formula	symmetry	system	method	remark	result
N on O's site near the interface of amorphous SiO2 on amorphous InGaZnO4	-	5.5 Å into the amorphous SiO2 from interface 1, at a site bonded to 2 Si	HISS	one site in one model; includes a wider rearrangement of the stack; not converged with the cell's size; an unsure charge correction; the same calculation in HSE06 missed its lab check	(+5/+3) charge transition level above the a-InGaZnO4 VBM 0.64 eV; (+3/+2) charge transition level above the a-InGaZnO4 VBM 1.59 eV
a-MgAl2O4	-	reaction Mg-O + HF → Mg-F + H-O of one molecule with one Mg-O bond, at one 2.01 Å bond chosen for a low-lying TS, where the attacked Mg has 5 O neighbors and the leaving O has 2 Al and 1 Mg, at 98° and 151° to the bond	PBE0-D3(BJ) on r2SCAN+rVV10 geometries	the same calculation in r2SCAN+rVV10 missed its lab check on reaction energies; a learned potential made the glass; other bonds change too; the search is unsure in glasses with a metal; the attacked bond doesn't fully break	net reaction energy E_rxn (reference: molecule in vacuum and empty glass matrix, negative values favorable) -0.93 eV
Zn4SeS3	P-43m	platinum interstitial, chemically ordered alloy	DD-RSH-CAM	-	distance between Pt and its nearest neighbor S in the +2 charge state 2.43 Å; distance between Pt and its nearest neighbor S in the 0 charge state 2.27 Å
GaN	P6_3mc	Y substituting for Ga at a mixed (a+c) threading dislocation, b = 1/3⟨11-23⟩, line direction [0001], slip plane (1-100), lowest-energy core found, one defect every 10.4 Å along the line	DFT-r2SCAN	this method missed its lab check in Si; may not be converged with the cell's size; the clean core glided as it trapped holes	segregation energy to the dislocation with EF at VBM + 0.5 eV, sign chosen so that positive means attraction 2.28 eV; segregation energy to the dislocation with EF at VBM + 1.99 eV, sign chosen so that positive means attraction 2.28 eV